Computed values

compound  symmetry  case  theory  remark  result
single Pt adatom on Pt(111) with 1/4 ML of adsorbed I  -  -  PBEsol  not checked against measurements; a lower route may have been missed; the adatom is metastable, as it's lower once it enters or rearranges the surface; it may sink or react before it hops; the added element's arrangement is assumed  Ea for hopping along the fast-diffusion direction 0.695 eV
α-Ga2O3 (R-3c) with F on 4.17% of the O sites (2.6×10²¹ cm⁻³)  -  periodic array of neutral dopants, at the undoped r2SCAN lattice, no spin-orbit coupling  LAK on r²SCAN geometries  the same calculation in HSE06 missed its lab check  cc component of the optical mass tensor for undoped host bands rigidly filled to the same electron density 0.559 mₑ; m*_opt ⊥ c (undoped host, rigid bands, same n) 0.521 mₑ
SiO2 (amorphous, surface OH: 4.1 nm⁻²)  -  band of the bend of OH bonded to Si (one mode per cell) at the reacting site before the step O-H* + (O)2MoCl3* → (O)3MoCl2* + HCl (earlier: MoCl5 binds at O-H and loses Cl as HCl, then the grafted group loses Cl as HCl to another O-H), computational cell 1.5 nm² in area  rev-vdW-DF2  such values missed their lab check in r2SCAN+rVV10; one small patch, and a learned potential made the glass  harmonic vibrational wavenumber ν̃ 1024 cm-1
alpha-Al2O3  -  Ge_Al–Si_Al pair, most stable configuration of each charge state  DD-r²SCAN  not checked against measurements  lowest of the three principal elastic dipole components, charge -2, Fermi level pinned to the VBM (positive = lattice dilation) 23.7 eV; P2 (principal elastic dipole components ordered P1 ≤ P2 ≤ P3, positive = expansive), q = -2, EF = E_VBM 49.4 eV; P1 in the -2 charge state for EF = Ev (elastic dipole principal values ordered P1 ≥ P2 ≥ P3, positive for dilatation of the crystal) 49.4 eV
clean (100) face of germanium with p(2×2)-ordered buckled dimers  -  band of the rock of CH3 bonded to Si (mixed with the antisymmetric Si-C stretch of CH3 bonded to Si; the 2nd highest in wavenumber of 3 such; 2 modes per cell) at the reacting site after the step SiMe3(NMe2) → SiMe3* + NMe2*, computational cell 1.3 nm² in area  r²SCAN+rVV10  the product may have lower forms  weight of the assigned motion in the band 54 %
interstitial H in non-crystalline In-Ga oxide of metal ratio In:Ga = 1:5  -  S1 (180-atom structural model)  DD-PBE0 + transition-state theory with r²SCAN prefactors  a learned potential made the glass; the activation energy is too high, to judge by measurements  log10 D0 (cm²/s), q = +1, 100–400 °C -1.5
CdTe  F-43m  cleavage on the (100) plane, cut between atomic planes 1.64 Å apart, with Te outermost on one side and Cd on the other  HSE06 on r²SCAN geometries  not checked against measurements; the clean faces are a reconstruction, which may need heat to form; may depend on the slab's thickness  relaxed work of separation W_sep in the 1×1 surface cell (both surfaces combined) 2.11 J/m2
amorphous Ga-Zn-O with Ga:Zn = 2:1  -  Ga atom (bonded to 4 O at 1.81 to 1.91 Å) (the lower in coupling of 2 such), pristine structure from quench run 7  r2SCAN  such values missed their lab check; a learned potential made the glass  ⁷¹Ga quadrupolar coupling constant C_Q -21.6 MHz; asymmetry parameter η of the electric field gradient tensor 0.79
transition state for the abstraction channel leading to SiH3N(CH2)(CH3) + CHF3 in the gas-phase reaction of SiH3N(CH3)2 with CF3  -  on the doublet potential energy surface  ωB97X-D3(BJ)  -  d(C–H) of the breaking bond 1.25 Å; Mayer bond order of the breaking C–H bond 0.69; C···H separation in the nascent bond 1.53 Å; Mayer bond order of the developing carbon–hydrogen bond 0.34
4H-SiC  -  B_Si–C_Si pair, 4H polytype, charge 0, C1 symmetry, local vibrational mode: the 5th highest of 5 found about its light atoms, mainly a stretch of C-C, in a phonon gap  r2SCAN  further local modes may be missing  fractional contribution to the mode's kinetic energy from one C neighbor 1.69 Å from the defect C (top contributor of 2 such neighbors) 0.46; E_kin(atom)/E_kin(mode) for C at 1.69 Å from the defect C (smaller ratio of 2 such atoms) 0.15; mode kinetic energy fraction on the defect C 0.10
reactant complex of the gas-phase reaction Ru(C2H5)Cp(CO)2 + SiCl(OSiH3)3 → Ru(C2H5)Cl(CO)2 + Si(OSiH3)3(cyclo[CHCHCHCHCH])  -  singlet; second reactant: a molecular model of a chloride; surface modeled: silica  PBE0-D3(BJ)//ωB97X-D3(BJ)  not checked against measurements  298 K enthalpy referenced to the isolated reactants -24.1 kJ/mol
ordered Hf0.5Zr0.5O2  Pc  Ga_Hf–H_i pair, polar orthorhombic phase, Hf and Zr in alternate (001) planes, charge +1, spin 1/2, about C1 symmetry, nucleus: O with 2 Hf at 2.10 to 2.18 Å, 1 Zr at 2.25 Å and 1 O at 2.27 Å, 2.27 Å from the atom with the most spin  HSE06  a lower, rearranged state exists  ¹⁷O A-tensor eigenvalue of smallest magnitude 2.88 MHz; principal component of A(¹⁷O) with the second-largest magnitude 4.15 MHz; principal component of A(¹⁷O) with the largest absolute value -182 MHz; core-polarization contribution to the ¹⁷O isotropic hyperfine coupling constant 53.3 MHz